| compound | space group | method | remark | energy of formation [eV/atom] |
|---|---|---|---|---|
| Cr5Sn | Cmmm | AM05 | doubtful: it includes the strain energy of another functional's geometry | 0.17 |